DFT results

a free-standing (10-10) film of 5 cation layers cut from wurtzite (P63mc) ZnO (bare) was studied in r²SCAN+rVV10 (remark: not checked against measurements), where its avg. cation Bader charge, cation layer no. 1 from surface, avg. of both faces equals 1.24 e, its avg. cation Bader charge, cation layer no. 2 from surface, avg. of both faces equals 1.26 e and its avg. cation Bader charge, cation layer no. 3 from surface, avg. of both faces equals 1.27 e. Within RPBE//r²SCAN+rVV10, the reaction S(g) → S(surface) on S adsorbed on clean Mo(110), coverage 10.7 nm⁻² (0.84 nm² surface cell) (remark: r2SCAN+rVV10 missed its lab check) is found to have an avg. reaction energy, zero to current coverage of -4.86 eV. perovskite SrTiO3 with 1 Sr vacancy and 1 O vacancy in 4 formula units (lowest arrangement found, stress-free, space group P1, pseudocubic axes a ≤ b ≤ c) was studied in PBEsol on r²SCAN+rVV10 geometries (remark: this method missed its lab check), where its electronic dielectric constant along a equals 5.45, its relative permittivity at optical frequencies for E ∥ b equals 5.05 and its optical permittivity ε_∞ along c equals 5.21. Within r²SCAN-D4/SMD//B3LYP-D4, the aqueous cleavage of the In-P bond of InCl2(H2O)-PH2 (a cluster model of InP) by HBr (3 further explicit waters, etchant at 1 mol/L, its parts already together, a path on which the metal first binds the new group) (remark: this method missed its lab check; the metal has fewer neighbors than in many solids, so may react far more easily than its film; the metal may hold too few waters; ωB97M-V's barriers on metals are below measured ones) is found to have a ΔG‡ at 25 °C (maximum rise in G from the reactants or any prior minimum) of 36.9 kJ mol⁻¹ and a per-bond log10 TST rate (rate in s⁻¹) for 1 M preassociated etchant at T = 25 °C of 6.3. the gas-phase dissociative ionization e⁻ + Co(CO)(NO)(NCMe) → Co(CO)(NO) + MeCN⁺ + 2 e⁻ (NCMe: acetonitrile) was studied in PBE0-D3(BJ)//ωB97X-D3(BJ) (remark: not checked against measurements), where its thermochemical reaction threshold ΔE(0 K) equals 12.93 eV. the aqueous cleavage of the Si-Ge bond of Si(OSiH3)2(GeH3)-GeH3 (a cluster model of SiGe under its native oxide) by HF (explicit solvation by 3 further H2O, 1 mol dm⁻³ etchant, by an associative mechanism) was studied in LC-ωPBE-D3(BJ)/SMD//B3LYP-D4 (remark: this method missed its lab check; the change with temperature is unreliable; ωB97M-V's barriers for Ge and SiGe are far above those from measured etch rates), where its log₁₀(k_TST/s⁻¹) per bond (80 °C, [etchant] = 1 M) equals -0.1. Within LDA on r²SCAN geometries, shear displacement of 1/6[-1-12] across the (111) slip plane in HfC (space group Fm-3m) (remark: not checked against measurements) is found to have a GSFE at full slip (normal relaxation only) of 3011 mJ/m². Within r2SCAN meta-GGA, a Ga atom (bonded to 4 O; 2.73 Å from the defect) at interstitial H (charge -1; as a hydroxyl; nearest metals Zn at 2.4 Å, Ga at 2.5 Å, Ga at 2.7 Å, Zn at 2.9 Å and Zn at 2.9 Å) in amorphous InGaZnO4 (a-InGaZnO4) (remark: not checked against measurements; a learned potential made the glass; it may ionize in a larger cell; metals trap two of the electrons, and in HSE06 such forms are almost never as stable as charge +1; without the cell's charged background, about 0.2 eV higher per unit of positive charge; with the core hole its sign may differ) is found to have a ΔE_B(Ga 1s, initial state) with respect to the pristine-film Ga average of 0.15 eV and an initial-state Ga 1s core-level shift (CLS) from the same atom's binding energy in the pristine structure of 0.30 eV. the fcc Au bicrystal boundary of Σ3 asymmetric tilt type, (11-1)∥(-1-15), tilt axis [1-10] was studied in LAK + Landauer transport (remark: the same calculation in r2SCAN missed its lab check; a lower structure may exist), where its resistance–area product (RA) equals 0.221 fΩ m², its electron reflection coefficient R (mean), (11-1) side incidence equals 14.7 %, its electron reflection coefficient R (mean), (-1-15) side incidence equals 17.3 % and its conductance per area from the Landauer formula equals 0.7257 ×10¹⁵ S/m². the gas-phase ion-pair formation e⁻ + Se(iPr)Cl → SeCl⁻ + iPr⁺ + e⁻ was studied in B2GP-PLYP-D3(BJ)//ωB97X-D3(BJ) (remark: not checked against measurements), where its thermochemical reaction threshold ΔE(0 K) equals 7.48 eV. Within rev-vdW-DF2, the band of the O-H stretch of weakly hydrogen-bonded OH bonded to Si (the lower in wavenumber of 2 such; one mode per cell) at the reacting site after the step O-H* + HfBr4 → O-HfBr3* + HBr on alpha-cristobalite SiO2 (101) surface carrying 4.9 × 10¹⁴ single silanols/cm² (cell area 1.6 nm²) (remark: such values missed their lab check in r2SCAN+rVV10; the product may have lower forms) is found to have a harmonic vibrational frequency of 3478 1/cm. A C atom (in CH3AlCl; bonded to 3 H and Al) of reacted AlMe2Cl (split into CH3AlCl (on Al and N) and CH3 (on Al)) on clean AlN(10-10) surface (at a coverage of 1.08/nm²) was studied in r²SCAN ΔSCF on r²SCAN+rVV10 geometries (remark: not checked against measurements; other products may be lower), where its C 1s photoelectron binding-energy shift ΔE_b, taking C bonded to 3 H and Al in gaseous AlCl(CH3)2 as zero equals -1.54 eV, its initial-state part of the C 1s shift (relative to C bonded to 3 H and Al in gaseous AlMe2Cl) equals -0.31 eV and its final-state (screening) part of the C 1s shift (relative to C bonded to 3 H and Al in gaseous AlMe2Cl) equals -1.23 eV.